- clean anatase-TiO2(101) slab, Cl atom (bonded to Ti of the surface) of reacted SiH2Cl2 (split into ClH2Si (on O and Ti) and Cl (on Ti)), coverage 0.86 per nm²: HSE06 ΔSCF on r2SCAN+rVV10 geometries (remark: not checked against measurements; other products may be lower) Cl 2p3/2 core-level shift (CLS) from the line of Cl bound to Si in gas-phase SiH2Cl2 -3.07 eV
- clean (-111)-oriented monoclinic ZrO2 surface, Cl atom (bonded to Ta; Cl-Ta 2.32 Å) of intact adsorbed TaCl5, coverage 0.75 per nm²: HSE06 ΔSCF on r2SCAN+rVV10 geometries (remark: not checked against measurements) core-level Cl 2p3/2 binding-energy shift relative to Cl bonded to Ta in gaseous TaCl5, a mean over 5 such atoms -2.31 eV
- bare alpha-Al2O3 (0001), Cl atom (in Cl2OW; bonded to W, and to Al of the surface) of reacted WOCl4 (split into Cl2OW (on Al and O) and 2 × Cl (on Al)), coverage 0.73 per nm²: HSE06 ΔSCF on r2SCAN+rVV10 geometries (remark: not checked against measurements; other products may be lower) Cl 2p3/2 core-level shift (CLS) from the line of Cl bound to W in gas-phase WOCl4 -1.01 eV
- clean Ta(110) surface, Cl atom (bonded to 3 Ta of the surface; one of 2 alike) of reacted SiH2Cl2 (split into SiH (on Ta), H (on Ta) and 2 × Cl (on Ta)), coverage 0.81 per nm²: r2SCAN ΔSCF on r2SCAN+rVV10 geometries (remark: not checked against measurements; other products may be lower) Cl 2p3/2 binding energy shift relative to Cl bonded to Si in gas-phase SiH2Cl2 (work function of the adsorbate-free surface added) -2.08 eV, Cl 2p3/2 BE shift, initial-state part (adsorbate-free surface WF added, reference: Cl bonded to Si in gas-phase SiH2Cl2) 1.22 eV, Cl 2p3/2 BE shift due to final-state effects, referenced to Cl bound to Si in SiH2Cl2 vapor (WF of the adsorbate-free surface added to the BE) -3.30 eV
- bare Mo(110), Cl atom (in Cl3Ta; bonded to Ta) of reacted TaCl5 (split into Cl3Ta (on Mo) and 2 × Cl (on Mo)), coverage 0.89 per nm²: RPBE ΔSCF on r2SCAN+rVV10 geometries (remark: not checked against measurements; other products may be lower; a charge-transfer final state, so the main line may lie higher) ΔEB(Cl 2p3/2) + Φ(adsorbate-free surface), relative to the average over 5 Cl bonded to Ta in gaseous TaCl5 -2.74 eV
- amorphous HfO2 with 6.7 F per nm², Cl atom (in Cl3Si; bonded to Si; one of 3 alike) of reacted SiCl4 (split into Cl3Si (on O) and Cl (on Hf)), coverage 0.84 per nm²: r2SCAN ΔSCF on r2SCAN+rVV10 geometries (remark: not checked against measurements; one small patch, and a learned potential made the glass; the surface is metastable, as it has a lower form; other products may be lower) Cl 2p3/2 core-level shift (CLS) from the line of Cl bound to Si in gas-phase SiCl4 -1.07 eV, initial-state contribution to the Cl 2p3/2 core-level shift relative to Cl bonded to Si in gas-phase SiCl4 0.01 eV, final-state effect on the Cl 2p3/2 core-electron binding energy shift from Cl bonded to Si in gaseous SiCl4 -1.08 eV
- Si(100)-(2×1), with one H on each dimer atom, Cl atom (bonded to Mo; Cl-Mo 2.27 Å) of intact adsorbed MoOCl4, coverage 0.85 per nm²: r2SCAN ΔSCF on r2SCAN+rVV10 geometries (remark: not checked against measurements; partly dissociated, with a bond stretched by over 18%; at best metastable, as a reacted form is lower; a bond of the surface opens) Cl 2p3/2 core-level shift (CLS) from the line of Cl bound to Mo in gas-phase MoOCl4 -2.75 eV, initial-state contribution to the Cl 2p3/2 core-level shift relative to Cl bonded to Mo in gas-phase MoOCl4 -1.65 eV, final-state effect on the Cl 2p3/2 core-electron binding energy shift from Cl bonded to Mo in gaseous MoOCl4 -1.10 eV
- clean Ru(0001) surface, Cl atom (bonded to Ta) of intact adsorbed TaCl5, coverage 0.99 per nm²: r2SCAN ΔSCF on r2SCAN+rVV10 geometries (remark: not checked against measurements; a charge-transfer final state, so the main line may lie higher) ΔEB(Cl 2p3/2) + Φ(adsorbate-free surface), relative to the average over 5 Cl bonded to Ta in gaseous TaCl5 -3.19 eV, final-state (screening) part of the Cl 2p3/2 shift (relative to Cl bonded to Ta in gaseous TaCl5, a mean over 5 such atoms, after adding the adsorbate-free surface's work function) -1.97 eV